DFT results

Calculations on Ag(111) in contact with Li2O(110) with r2SCAN+rVV10 with HSE06 band edges yield an E_c − E_F at the interface of 3.85 eV.
Calculations on hexagonal Tm(10-10) on hexagonal WSe2(0001) with r2SCAN+rVV10 with HSE06 band edges (remark: this method failed a lab check: a barrier's change between two metals on one substrate; 4f levels left out) yield an E_c − E_F at the interface of 0.63 eV and an E_F − E_v at the interface of 0.79 eV.
With r2SCAN+rVV10 with HSE06 band edges, we obtain for Im-3m Fe(110) on I41/amd YVO4(100) (remark: this method failed a lab check: a barrier's change between two metals on one substrate) an E_c − E_F at the interface of 0.63 eV and an E_F − E_v at the interface of 3.82 eV.
With r2SCAN+rVV10 with HSE06 band edges, we obtain for TiAl(101) in contact with polar orthorhombic hafnia-structured ZrO2(100) an E_c − E_F at the interface of 1.12 eV.
Calculations on 1L-MoSSe (Se side down) contacted by TiSe2 with r2SCAN+rVV10 with HSE06 band edges (remark: this method failed a lab check: a barrier's change between two contacts, against spectra) yield an E_c − E_F at the interface of 1.682 eV and an E_F − E_v at the interface of 0.266 eV.
Calculations on the interface between Pt2Si and Si(111), with Ti segregated at the interface with r2SCAN with HSE06 band edges (remark: this method failed its lab check) yield an E_c − E_F at the interface of 0.45 eV and an E_F − E_v at the interface of 0.67 eV.
With r2SCAN+rVV10 with HSE06 band edges, we obtain for TiN(001) in contact with baddeleyite-structured HfO2(001) an E_c − E_F at the interface of 1.19 eV. In the lab, TiN on HfO2 shows a Schottky barrier for electrons of 2.6 eV (polycrystalline ALD film).
Calculations on the interface between ScRe2 and SiGe(110) with r2SCAN with HSE06 band edges (remark: this method failed its lab check) yield an E_c − E_F at the interface of 0.55 eV and an E_F − E_v at the interface of 0.48 eV.